- Co occupying Ru sites at a symmetric tilt boundary in CsCl-type RuAl (Σ = 5, boundary plane (210), tilt axis [001]), GB solute coverage = 2.51 atoms nm⁻²: PBEsol + Landauer transport (remark: the same calculation in r2SCAN missed its lab check on pure metals' clean boundaries; the functionals differ widely on the added resistance; what a magnetic solute adds depends strongly on the functional; may not be converged; its magnetic state is unsure) excess specific resistance relative to the clean boundary 0.2 fΩ m², specific resistance 1.90 fΩ m², mean reflection coefficient for electrons 71.8 %, Landauer conductance per unit area 0.3786 ×10¹⁵ S/m²
- the reaction Si3H8* → SiH3SiHSiH3* + H* on Si-terminated TaSi2(10-12) precovered with 7.9 CH3O per nm², 1.53 nm² cell: RPBE//rev-vdW-DF2 (remark: the layer has a lower arrangement that the search missed; the surface itself rearranges; counts from the reactant's rearranged layer; the top may be too high, as its layer is in a higher form than the reactant's; the search may have missed a lower arrangement of the layer; may include a further rebuilding of the surface; getting through the layer probably has a higher barrier; only an estimate, as no saddle converged; it binds differently on the clean surface; further bonds break past the saddle) change in transition-state energy from the clean surface, with both energies relative to the gas 2.67 eV
- amorphous oxide of In and Ga in the atomic ratio 1:5, In atom (bonded to 5 O; 2.62 Å from the defect) at an O vacancy (charge +2; the missing O was bonded to 1 In and 2 Ga; nearest metals Ga at 2.4 Å, Ga at 2.6 Å, In at 2.6 Å, In at 3.0 Å and Ga at 3.1 Å): DFT (r2SCAN) (remark: such values missed their lab check, which had only other elements; a learned potential made the glass; includes a lasting rearrangement of the glass) ¹¹⁵In quadrupolar coupling constant C_Q 421 MHz, η$_Q$ 0.45
- reaction IrCp(CO)2* → IrCp(CO)* + CO* on Ir(111) precovered with 3.7 NH per nm², lateral cell area: 1.61 nm²: harmonic transition-state theory on rev-vdW-DF2 (remark: this method missed its lab check on clean surfaces' barriers; the layer has a lower arrangement that the search missed; the search may have missed a lower arrangement of the layer; may be too fast, as any rise to the separated fragments isn't counted) log10 γ (reaction probability per gas-phase collision with the surface, no blocking by the layer, 300 °C) 0.0
- (0001)-oriented α-Al$_2$O$_3$ with its surface hydroxylated to 15.3 bridging OH per nm², C atom (in a molecule with no bond to the surface; bonded to 3 H and C; one of 6 alike) of intact adsorbed Mo(NtBu)2(NMe2)2, θ = 0.73 nm⁻²: PBEsol ΔSCF on r2SCAN+rVV10 geometries (remark: its lab check passed, but had no case like this) C 1s core-level binding energy (CLBE, from the surface's pre-adsorption vacuum level, aligned to one measured peak) 289.13 eV
- 3C-SiC (F-43m), Si on C's site, 3C polytype, charge +1, spin 1/2, about Cs symmetry, nucleus: C with 4 Si at 1.85 to 1.91 Å, 3.15 Å from the atom with the most spin, mean of 2 alike: hybrid DFT (HSE06) ¹³C hyperfine A-tensor eigenvalue closest to zero 4.05 MHz, middle principal component of the carbon-13 HFC tensor (ordered by magnitude) 4.44 MHz, ¹³C hyperfine tensor eigenvalue with the largest absolute value 27.3 MHz, core-polarization correction to the ¹³C Fermi-contact hyperfine coupling -8.49 MHz
- cubic diamond (C), substitutional Hg (HgC), charge 0, spin 1, about C2v symmetry, nucleus: Hg with 4 C at 1.91 to 1.96 Å, part of the defect, 1.96 Å from the atom with the most spin: PBEsol on HSE06 geometries (remark: the isotropic part lacks core polarization) ¹⁹⁹Hg isotropic hyperfine parameter a -270 MHz, anisotropic ¹⁹⁹Hg hyperfine constant b (A∥ = a + 2b) -155 MHz
- single interstitial Sn atom in a-Ta$_2$O$_5$, energetically preferred site of each cell, arithmetic mean over cells: r2SCAN+rVV10 on r2SCAN geometries (remark: not checked against measurements; a learned potential made the glass) (+4/+2) transition level above the valence band 1.57 eV
- cubic Mo (Im$\bar{3}$m, No. 229), random substitution of molybdenum by nickel, N$_{defects}$/N$_{sites}$ = 12.0/100: DFT (PBEsol) typical spacing from one nickel atom to the closest other nickel atom 2.97 Å, typical interatomic distance from nickel to the closest molybdenum atom 2.63 Å, typical spacing from one molybdenum atom to the closest other molybdenum atom 2.63 Å
- CH$_3$CH$_2$CH adsorbed on Al/Cu-terminated θ-CuAl$_2$(101): r2SCAN+rVV10//rev-vdW-DF2 (remark: the same calculation in rev-vdW-DF2 missed its lab check) ΔE$_{form}$ (ref. CH$_4$(g) and H$_2$(g)) 2.46 eV
- an uncharged 180° domain wall in an NbOI2-type monolayer of NbOClBr (Cl and Br on alternate bridges, with the metals paired across Cl), started between two pairs of chains, two walls per 2 cells: DFT-LDA (remark: not checked against measurements; the wall may be at a saddle, and functionals differ widely) DW energy E$_{DW}$ (negative if the striped state is preferred) 0.02 meV/Å, ratio of the peak polar displacement between domain walls to that of the monodomain layer 0.92
- gaseous Ni(OMe)2, name: dimethoxonickel: G0W0@ωB97X-D3(BJ)//ωB97X-D3(BJ) (remark: not checked against measurements) E$_B$ of occupied level 7 (numbered from the HOMO, degenerate levels grouped) 10.6 eV, E$_B$ of occupied level 8 (numbered from the HOMO, degenerate levels grouped) 10.8 eV, E$_B$ of occupied level 9 (numbered from the HOMO, degenerate levels grouped) 11.0 eV, E$_B$ of occupied level 10 (numbered from the HOMO, degenerate levels grouped) 11.3 eV, E$_B$ of occupied level 11 (numbered from the HOMO, degenerate levels grouped) 12.0 eV, E$_B$ of occupied level 12 (numbered from the HOMO, degenerate levels grouped) 13.8 eV
- gas-phase protolysis Co(acac)2 + H2O2 → Co(acac)(OOH) + Hacac, Hacac: acetylacetone (enol), acac: acetylacetonate: PW6B95-D3(BJ)//ωB97X-D3(BJ) (remark: the same calculation in ωB97M-V missed its lab check on transition metals' reaction enthalpies) enthalpy change of the reaction at 298 K 100.6 kJ/mol
- parallel-plate capacitor of wurtzite-type ZnO(0001) with both Ta(110) plates grounded, 8 cation planes thick, bcc Ta strained to fit the film, single domain, planes counted from the interface that the polarization points away from: r2SCAN+rVV10 (remark: not checked against measurements; an electrode reconstructed; an interface reacted) out-of-plane polar cation–anion displacement δ$_z$ in cation plane 7 0.67 Å, out-of-plane polar cation–anion displacement δ$_z$ in cation plane 8 -1.35 Å
- the gas-phase silylation MoOF4 + SiHCl3 → MoO(SiCl3)F3 + HF: ωB97X-D3(BJ) ΔS of reaction at 1 bar and 298 K -8.4 J/(mol K), zero-point energy correction to the reaction enthalpy -3.1 kJ/mol
- O vacancy with 2 N in place of 2 O beside it near the interface of Al2SiO5 on GaN(0001), depth 0.8 Å in a-Al$_2$SiO$_5$ from interface 1 with the Ga face (0001) of GaN: DFT (r2SCAN) (remark: one site in one model; involves a charge at which two N have bonded as N2 or its anion; the defect moves or rebonds away from this site; includes a wider rearrangement of the stack; an unsure charge correction; its depth differs with its charge; the same calculation in HSE06 missed its lab check) (+3/0) charge transition level above the VBM of GaN 1.18 eV
- α-Fe, substitutional Cr (CrFe): RPBE (remark: this method missed its lab check) triply degenerate eigenvalue of the elastic dipole tensor (> 0 for dilatation of the crystal) 3.6 eV
- aqueous Si-O scission with HF as the etching species (Si(OH)$_3$-OSi(OH)$_3$ cluster for SiO$_2$), associative attack at 1 molar etchant, with 2 more water molecules included explicitly: r2SCAN-D4/SMD//B3LYP-D4 (remark: this method missed its lab check) Δ‡G at 25 °C (greatest increase from the reactants or any preceding local minimum) 48.1 kJ/mol, log10 of the pseudo-first-order Eyring rate constant per bond in s⁻¹ at 25 °C and 1 mol/L etchant 4.4
- α-cristobalite SiO2(101) with 4.9 single silanols per nm², band of the O-C stretch of CH3 bonded to O (the 2nd highest in wavenumber of 3 such; one mode per cell) at the reacting site before the step O-Hf(OMe)3* → O-HfH(OMe)2* + H2C=O (earlier: Hf(OMe)4 monomer binds at O-H and loses OMe as MeOH), 1.6 nm² cell: rev-vdW-DF2 (remark: such values missed their lab check in r2SCAN+rVV10) harmonic wavenumber 1075 cm⁻¹
- first intermediate (INT1) of the SiH$_2$(GeH$_3$)-OH + HF$_2$⁻ reaction in water (Si–O bond cleavage, cluster model of SiGe), 3 further explicit waters, etchant at 1 mol/L, associative path; at this point: adduct: B3LYP-D4/C-PCM Si–O(leaving group) distance 1.888 Å, new Si–F bond length 1.798 Å, angle of the new bond relative to the bond to the leaving group 175 deg
- bare (0001)-oriented β-Si$_3$N$_4$ surface, N atom (bonded to H and 2 Si, and to Si of the surface) of intact adsorbed SiMe3(NHSiMe3), θ = 0.67 nm⁻²: r2SCAN on r2SCAN+rVV10 geometries (remark: the surface is metastable, as it has a lower form; at best metastable, as a reacted form is lower) ground-state partial charge on N from Bader analysis -2.00 e, Bader charge on N in the core-hole state, including the charge of the hole -1.63 e, increase in the adsorbate's Bader electron population with the core hole (an overestimate of the charge transfer) 0.19
- In vacancy in the interfacial region between Al$_2$O$_3$ and the As-terminated In$_{0.5}$Ga$_{0.5}$As(001) substrate, 2.3 Å into the In0.5Ga0.5As from interface 2, the lower As-terminated (001) face of In0.5Ga0.5As against Al2O3, at a site bonded to 4 As, Fermi level at the VBM of In0.5Ga0.5As, against tetragonal In: DFT (r2SCAN) (remark: one site in one model; includes a wider rearrangement of the stack; not checked against measurements) E$_{form}$(q = -2) 3.62 eV, E$_{form}$(q = -3) 4.58 eV
- non-crystalline In–Ga–Zn oxide with [In]:[Ga]:[Zn] = 1:4:1, H atom (neighbours In at 1.83 Å (which has 5 O); nearest O at 2.69 and 2.75 Å) at an O vacancy holding one H (charge 0; as H on metal; the missing O was bonded to 1 In, 1 Ga and 1 Zn; nearest metals Zn at 2.3 Å, Ga at 2.4 Å, In at 2.6 Å, Ga at 2.9 Å and Zn at 3.1 Å): DFT (r2SCAN) (remark: a learned potential made the glass; this form is never the stable one in HSE06) s-orbital spin population in the atom's PAW sphere 0.004 electrons
- non-crystalline In–Ga–Zn oxide with [In]:[Ga]:[Zn] = 2:3:1, O atom (bonded to 3 Ga; 2.67 Å from the defect) at an O vacancy holding one H (charge +1; as H on metal; the missing O was bonded to 1 In and 2 Ga; nearest metals Ga at 1.8 Å, In at 1.9 Å, Ga at 2.8 Å, Ga at 3.3 Å and Ga at 3.4 Å): DFT (r2SCAN) (remark: such values missed their lab check; a learned potential made the glass; the sign means little, as η is near 1) oxygen-17 quadrupolar coupling C_Q -2.94 MHz, η$_Q$ 0.97